Calculated properties

A C atom (in C10H25HfN2O; bonded to 3 H and C; one of 5 alike) of the adsorbed product of the step O-Hf(NEtMe)3* + tBuOH → O-Hf(NEtMe)2(OtBu)* + HNEtMe (earlier: Hf(NEtMe)4 binds at O-H and loses NEtMe as HNEtMe) on α-cristobalite SiO2(101) surface with 4.9 single silanol groups per nm² (adsorbed at a surface density of 0.61 × 10¹⁴ per cm²) was studied in PBEsol ΔSCF on r2SCAN+rVV10 geometries (remark: its lab check passed, but had no case like this; the product may have lower forms), where its C 1s core-level binding energy (CLBE, from the surface's pre-adsorption vacuum level, aligned to one measured peak) equals 289.93 eV.
Within DFT-r2SCAN, a Zn atom (bonded to 5 O; 3.78 Å from the defect) at an O vacancy holding one H (charge +1; as H on metal; the missing O was bonded to 3 In and 1 Ga; nearest metals Ga at 1.9 Å, In at 2.2 Å, In at 2.4 Å, In at 2.6 Å and Ga at 3.6 Å) in amorphous InGaZnO4 (remark: not checked against measurements; a learned potential made the glass; without the cell's charged background, about 0.2 eV higher per unit of positive charge; with the core hole its sign may differ) is found to have an initial-state ΔBE(Zn 1s) vs. the Zn mean in the defect-free film of 0.43 eV and an initial-state chemical shift of the Zn 1s XPS binding energy from the same atom's defect-free value of 0.26 eV.